Compound	Theory	Result
W_S in free-standing monolayer 2H-WS2 under 2% biaxial tensile strain	rev-vdW-DF2	equilibrium charge state at midgap 0.00 e
S_Mo in free-standing monolayer 2H-MoS2 under 4% biaxial tensile strain	DFT-HSE06	equilibrium charge state at midgap 0.00 e; highest stable charge state 0.00 e; minimum stable charge state -1 e